Calculated properties

formula; space group; case; theory; result
Pb3Ge2HgTe6; C2/m; -; DFT (r2SCAN); lowest ω_opt(Γ) (< 0 if imaginary) -56.07 cm-1
PtSnZrS6; Cm; -; optPBE-vdW; CBM effective mass 1.03 m_e
HfNa2As2; P-3m1; at the lattice parameters of Na2ThAs2; DFT-PBEsol; computed lowest direct bandgap 0.625 eV
W2Co2TiHf; Imm2; -; TASK; computed band gap 0.00 eV
TaNb2As5; Cmc21; -; DFT-PBEsol; volume per atom 18.5 Å³/atom
PbHfSr4O8; P2/m; -; DFT (r2SCAN); "lowest ω_opt(Γ) (< 0 if imaginary) 32.81 cm-1; ε_∞ (isotropic average) 3.955; long-wavelength refractive index n_∞ averaged over polarisation directions 1.989"
Cd4Mg2Se3STe2; P1; -; DFT (r2SCAN); volume per atom 29.5 Å³/atom
Rb4OBrI; I4mm; -; r2SCAN+D3(BJ)-ATM; volume per atom 37.6 Å³/atom